When the Be_In-Se_P associate in InP (charge 0, C3v symmetry, local vibrational mode: the highest of 4, 2-fold degenerate) is calculated with r2SCAN meta-GGA, the mode kinetic energy fraction on the defect Be is 0.82, the largest single-atom fractional contribution to the mode kinetic energy among the 3 P neighbors 2.23 Å away from the Be of the defect is 0.06, the 2nd largest fractional contribution to the mode kinetic energy among the 3 P neighbours 2.23 Å away from the Be of the defect is 0.06 and the 3rd largest fractional contribution to the mode kinetic energy among the 3 P neighbors 2.23 Å away from the Be of the defect is 0.06.

We ran r2SCAN meta-GGA on the Al_Ga-Si_Ga associate in GaN (charge +1, Cs symmetry, local vibrational mode: the 9th highest of 9 found about its light atoms, in a phonon gap) (remark: further local modes may be missing) and found that its mode kinetic energy fraction on the defect Al is 0.27, its mode kinetic energy fraction on the defect Si is 0.15, its mode kinetic energy fraction on N at 1.88 Å from the defect's Al is 0.05, its mode kinetic energy fraction on N at 1.79 Å from the defect's Si is 0.05, its proportion of the vibrational mode's kinetic energy carried by an N neighbour 1.78 Å away from the Si of the defect (greatest share of 3 such neighbours) is 0.04 and its proportion of the vibrational mode's kinetic energy carried by an N neighbour 1.78 Å away from the Si of the defect (2nd greatest share of 3 such neighbours) is 0.03.